Ca2ScO3 [Immm], (001) surface, 14.8 Å film by HSE03 (remark: doubtful: it includes the strain energy of another functional's geometry) -> surface energy per unit area 0.52 J/m^2
trigonal TiZr2S6 [P-3m1, no. 164], neutral Ti monovacancy, 36-atom cell by HSE06+D3(BJ) (remark: doubtful) -> cell spin magnetic moment 0.500 μB, maximum site-projected spin moment 0.080 μB
hexagonal Pb3CoZr5 [P6_3/mcm, no. 193], Ni-for-Co substitution, 1 in 4 by DFT (PBEsol) -> DOS within ~0.4 eV of EF 0.885 states/eV per atom
rhombohedral PbFeO3 [R-3, no. 148] by HSE03 (remark: doubtful: the run may have ended in a false, metastable or unconverged electronic or spin state) -> magnetic moment per atom 0.40 μB/atom
orthorhombic TaCa3N3 [Cmcm, no. 63] by DFT (PBEsol) -> formation energy per atom -1.14 eV per atom
tetragonal Sn2Ru2LaCa [P4mm, no. 99], Ga-for-Sn substitution (site 2 of 2), 1 in 8 by hybrid DFT (HSE06) (remark: doubtful: it includes the strain energy of another functional's geometry) -> substitutional energy 0.06 eV
monoclinic NbAs2 (1 0 0) [C2/m, no. 12], 16.3 Å film by SCAN -> work function φ 4.90 eV
monoclinic ordered Hf0.25Zr0.5Ti0.25N [C2/m, no. 12], neutral Hf monovacancy, 32-atom cell by hybrid DFT (HSE06) -> DOS within ~0.4 eV of EF 0.210 states/eV per atom
trigonal GeSeTe [P3m1, no. 156] by r2SCAN+rVV10 (remark: doubtful: it includes the strain energy of another functional's geometry) -> formation energy per atom -0.01 eV per atom
hexagonal CuAuBa [P-6m2, no. 187], Li-for-Au substitution, 1 in 8 by DFT (PBEsol) -> DOS within ~0.4 eV of EF 0.433 states/eV per atom
trigonal ordered Sr0.5Ca0.5AuZn (11-20) [P-3m1, no. 164], 4.5 Å film by DFT (r2SCAN) -> average nearest-neighbor distance ⟨dNN⟩ 2.717 Å, film thickness (nucleus to nucleus) 2.965 Å, shortest interatomic contact 2.569 Å
Rb2Be8As5P [P2/m] by DFT (r2SCAN) -> average volume per atom 17.7 A^3/atom
Nb3Mo3Si2 [R32] by DFT-LDA -> DOS within ~0.4 eV of EF 0.462 states/eV per atom
rhombohedral Al3B2P3As2 [R3m, no. 160], neutral Al monovacancy (next to 4 P), 70-atom cell, from the pure elements by DFT-LDA (remark: doubtful: it includes the strain energy of another functional's geometry) -> E_f 3.63 eV
orthorhombic Ga2InAsSb2 (1 0 0) [Imm2, no. 44], 8.6 Å film by hybrid DFT (HSE06) -> electron affinity (EA) 3.70 eV
tetragonal Sc2YSb3 [I4/mmm, no. 139] by SevenNet-0 (machine-learned potential) -> average volume per atom 27.5 A^3/atom
orthorhombic Cd2BeO3 (1 1 0) [Cmc2_1, no. 36], 5.0 Å film by DFT (r2SCAN) -> surface energy per unit area 1.32 J/m^2
rhombohedral Al4C3, Se-for-C substitution (5-fold site), 1 in 27 by PET-OMAD-S (machine-learned potential) -> substitutional energy 0.63 eV
monoclinic RuLi2Na3O4 [C2, no. 5] by SCAN+rVV10 (remark: doubtful: it includes the strain energy of another functional's geometry) -> formation energy per atom -1.60 eV per atom
tetragonal Np (1 0 0) [P4/nmm, no. 129], 4.6 Å film by DFT (PBEsol) -> DOS within ~0.2 eV of EF 3.812 states/eV per atom
normal spinel Ga2MnO4 by PBEsol+DMFT (remark: not the ground state) -> maximum long-time d-shell magnetic moment in the paramagnetic phase 4.837 μB, maximum equal-time d-shell moment 4.854 μB
tetragonal Mo4BSi (1 0 1) [P4/mcc, no. 124], 5.5 Å film by r2SCAN+SOC (remark: doubtful: it includes the strain energy of another functional's geometry) -> surface energy per unit area 2.67 J/m^2
orthorhombic IrTaSi [Pnma, no. 62], Bi-for-Ir substitution, 1 in 8 by r2SCAN+SOC -> DOS within ~0.4 eV of EF 0.400 states/eV per atom
monoclinic Nb2TiZnO8 [P2, no. 3], Al-for-Zn substitution, 1 in 4 by DFT (PBEsol) -> cell spin magnetic moment 1 μB, maximum site-projected spin moment 0.112 μB
orthorhombic Ga2InP2Sb [Imm2, no. 44] by HSEsol -> computed smallest direct gap 0.748 eV, directional harmonic mean hole mass ⟨1/mh*⟩⁻¹ 0.146 m₀
ZnAl2Te4 [P-42m], Ga substituting for Al, 1 in 8 by vdW-DF2 -> substitutional energy 0.67 eV
trigonal CoBaO2 [P3_121, no. 152] by hybrid DFT (HSE06) -> magnetic moment per atom 0.75 μB/atom
rhombohedral SnPb2Mg2S5 [R3m, no. 160] by mBEEF -> computed maximum gap around the Fermi energy 0.729 eV, computed energy separation between the highest filled and lowest empty states 0.729 eV
ZrPdGe [P21/m] by DFT (r2SCAN) -> shortest interatomic contact 2.520 Å
trigonal Y3Se2 [P-3m1, no. 164], Cl-for-Se substitution, 1 in 14 by DFT (PBEsol) -> DOS within ~0.4 eV of EF 0.718 states/eV per atom
triclinic ordered KInAs0.5P0.5 [P-1, no. 2] by hybrid DFT (HSE06) -> directional harmonic mean hole mass ⟨1/mh*⟩⁻¹ 0.775 m₀, alloy formation enthalpy from the C2/m parent compounds KInP and KInAs 1.169 meV atom⁻¹
WMo2VTe8 [Pmm2], neutral V-on-Te antisite (site 2 of 4), 24-atom cell by hybrid DFT (HSE06) (remark: doubtful) -> cell spin magnetic moment 2.78 μB, maximum site-projected spin moment 2.175 μB